We ran r2SCAN on O3-NaScO<sub>2</sub> (space group R-3m) and found that its volumetric mass density is 3.56 g/cc, its energy relative to competing phases is -195 meV/atom and its cohesive energy of the solid is 5.81 eV/atom.
When monoclinic Ta<sub>3</sub>NbW (space group C2/m) is calculated with r2SCAN, the volumetric mass density is 15.55 g/cc, the energy relative to competing phases is 16 meV/atom, the cohesive energy of the solid is 7.69 eV/atom and the DOS(E<sub>F</sub>) is 1.07 per eV per atom.
We ran r2SCAN on BiTiRuO6 (space group P312) and found that its volumetric mass density is 6.63 g/cc, its energy relative to competing phases is -3 meV/atom and its cohesive energy of the solid is 5.27 eV/atom.
When Ti<sub>2</sub>InN MAX phase is calculated with r2SCAN, the volumetric mass density is 6.52 g/cc, the energy relative to competing phases is -52 meV/atom, the cohesive energy of the solid is 5.34 eV/atom and the DOS(E<sub>F</sub>) is 0.55 per eV per atom. In the lab, it shows a density of 6.54 g/cm³ (hexagonal, X-ray density).
We ran revTPSS on orthorhombic TiMo (space group Cmmm) and found that its volumetric mass density is 7.67 g/cc and its DOS(E<sub>F</sub>) is 1.15 per eV per atom.
When cubic K<sub>2</sub>NaMoF<sub>6</sub> (space group Fm-3m) is calculated with r²SCAN+U, the volumetric mass density is 3.37 g/cc and the energy relative to competing phases is 8 meV/atom. Experiment gives K2NaMoF6 (Fm-3m) a density of 3.2 g/cm³ (elpasolite, powder).
When orthorhombic NbRuSi (space group Ima2) is calculated with r2SCAN, the volumetric mass density is 8.40 g/cc, the energy relative to competing phases is 20 meV/atom, the cohesive energy of the solid is 6.51 eV/atom and the DOS(E<sub>F</sub>) is 0.63 per eV per atom.
When LaRhGa4Ge2 (space group R-3m) is calculated with r2SCAN, the volumetric mass density is 6.84 g/cc, the energy relative to competing phases is 111 meV/atom and the DOS(E<sub>F</sub>) is 0.34 per eV per atom.
We ran r2SCAN on tetragonal KAlTe<sub>2</sub> (space group I4/mcm) and found that its volumetric mass density is 4.07 g/cc, its energy relative to competing phases is -68 meV/atom and its cohesive energy of the solid is 3.21 eV/atom.
When hexagonal Y<sub>2</sub>InS (space group P6<sub>3</sub>/mmc) is calculated with r2SCAN, the volumetric mass density is 5.34 g/cc, the energy relative to competing phases is 40 meV/atom, the cohesive energy of the solid is 4.81 eV/atom and the DOS(E<sub>F</sub>) is 0.50 per eV per atom.
When wurtz-stannite Ag<sub>2</sub>CdGeS<sub>4</sub> is calculated with r2SCAN, the volumetric mass density is 4.78 g/cc, the energy relative to competing phases is -10 meV/atom and the cohesive energy of the solid is 3.24 eV/atom. In the lab, it shows a density of 4.8334 g/cm³ (orthorhombic, Pmn2_1, X-ray density).
When tetragonal Ag<sub>2</sub>CuSbTe<sub>4</sub> (space group I-42m) is calculated with HSEsol, the volumetric mass density is 6.25 g/cc and the energy relative to competing phases is 51 meV/atom.
When hexagonal RbSr(CO<sub>3</sub>)F (space group P-6m2) is calculated with optB86b-vdW, the volumetric mass density is 3.61 g/cc and the energy relative to competing phases is -8 meV/atom.
When hexagonal CoAl<sub>6</sub>Si<sub>2</sub> (space group P-62m) is calculated with r2SCAN, the volumetric mass density is 3.38 g/cc, the energy relative to competing phases is 73 meV/atom, the cohesive energy of the solid is 4.06 eV/atom and the DOS(E<sub>F</sub>) is 0.18 per eV per atom.
We ran r²SCAN+rVV10 on 16H polytype of CdI<sub>2</sub> (space group P6<sub>3</sub>mc) and found that its volumetric mass density is 5.65 g/cc, its energy relative to competing phases is -80 meV/atom and its cohesive energy of the solid is 2.12 eV/atom. In experiments on CdI2 (phase not stated), the density is 5.64 g/cm³ and the cohesive energy is 1.82 eV per atom (heats of formation).
When tetragonal Sr<sub>2</sub>ZnAl<sub>7</sub> (space group P-4m2) is calculated with r2SCAN, the volumetric mass density is 3.27 g/cc, the energy relative to competing phases is 18 meV/atom, the cohesive energy of the solid is 3.29 eV/atom and the DOS(E<sub>F</sub>) is 0.21 per eV per atom.
When tetragonal Mn<sub>3</sub>FeAl<sub>4</sub> (space group P4/mmm) is calculated with r2SCAN, the volumetric mass density is 5.01 g/cc, the energy relative to competing phases is 14 meV/atom, the cohesive energy of the solid is 3.88 eV/atom and the DOS(E<sub>F</sub>) is 0.49 per eV per atom.
We ran r2SCAN on wurtzite ZnSe (space group P6<sub>3</sub>mc) and found that its volumetric mass density is 5.27 g/cc, its energy relative to competing phases is -523 meV/atom and its cohesive energy of the solid is 2.85 eV/atom. In experiments on ZnSe (P63mc), the density is 5.266 g/cm³ (wurtzite). In experiments on ZnSe (F-43m), the cohesive energy is 2.58 eV per atom (printed per chemical bond, four bonds per atom pair).
We ran r2SCAN on tetragonal ErMn<sub>2</sub>Si<sub>2</sub> (space group I4/mmm) and found that its volumetric mass density is 7.14 g/cc, its energy relative to competing phases is -56 meV/atom and its DOS(E<sub>F</sub>) is 0.37 per eV per atom.
When orthorhombic GeSe (space group Cmcm) is calculated with r²SCAN+D4, the volumetric mass density is 4.74 g/cc, the energy relative to competing phases is 21 meV/atom and the DOS(E<sub>F</sub>) is 0.07 per eV per atom. Measurements on GeSe (orthorhombic, Pnma) find a density of 5.6 g/cm³ (298 K).
When cubic NbW<sub>3</sub> (space group Fm-3m) is calculated with r2SCAN, the volumetric mass density is 16.40 g/cc, the energy relative to competing phases is -7 meV/atom, the cohesive energy of the solid is 7.65 eV/atom and the DOS(E<sub>F</sub>) is 0.42 per eV per atom.
When tetragonal Sc<sub>4</sub>Pt<sub>3</sub>Al<sub>16</sub> (space group P4/mmm) is calculated with r2SCAN, the volumetric mass density is 4.99 g/cc, the energy relative to competing phases is 68 meV/atom, the cohesive energy of the solid is 4.60 eV/atom and the DOS(E<sub>F</sub>) is 0.20 per eV per atom.
We ran r2SCAN on monoclinic Sr<sub>2</sub>CaSn<sub>2</sub>N<sub>2</sub> (space group P2<sub>1</sub>/m) and found that its volumetric mass density is 4.74 g/cc, its energy relative to competing phases is 65 meV/atom, its cohesive energy of the solid is 3.81 eV/atom and its DOS(E<sub>F</sub>) is 0.18 per eV per atom.
When triclinic LiLaNdSbO<sub>6</sub> (space group P-1) is calculated with r2SCAN, the volumetric mass density is 6.63 g/cc and the energy relative to competing phases is -2 meV/atom.